Simulation summary

Calculations on Re on Mo's site next to Se on S's site in 2H-MoS2 (space group P63/mmc) (2H polytype, at the measured lattice, charge -1) with r²SCAN (remark: such values missed their lab check, which had only other elements) yield an initial-state ΔBE(S 2p) vs. defect-free crystal (single atom at r = 2.4 Å from defect center) of -0.35 eV, an initial-state ΔE_B(S 2p), defective minus perfect crystal, for a single atom 2.5 Å from the defect centre (lower signed value of 2 site types there) of -0.36 eV, a S 2p BE shift vs. defect-free bulk in the initial-state approximation (single atom 2.5 Å from the defect centre, higher-valued of 2 environments at this distance) of -0.21 eV, an initial-state ΔBE(Mo 3d) vs. defect-free crystal (single atom at r = 2.6 Å from defect center) of -0.30 eV, an initial-state ΔBE(Mo 3d) vs. defect-free crystal (single atom at r = 2.8 Å from defect center) of -0.68 eV and an initial-state ΔE_B(S 2p), defective minus perfect crystal, for a single atom 3.3 Å from the defect centre (lower signed value of 2 site types there) of -0.39 eV.

With r²SCAN, we obtain for the Ge(Zn) defect in zincblende zinc sulphide (charge state 0) (remark: such values missed their lab check, which had only other elements) a S 2p BE(defective) − BE(pristine), initial state only, 3-atom mean for the lower-valued of 2 kinds of site at 2.6 Å from the defect centre of -0.14 eV, a S 2p BE shift vs. defect-free bulk in the initial-state approximation (single atom 2.6 Å from the defect centre, higher-valued of 2 environments at this distance) of -0.09 eV, an initial-state Zn 2p BE shift vs. the perfect crystal (avg. of 11 atoms, 3.9 Å from defect center) of 0.01 eV and an initial-state S 2p BE shift vs. the perfect crystal (avg. of 4 atoms, 4.5 Å from defect center) of 0.03 eV.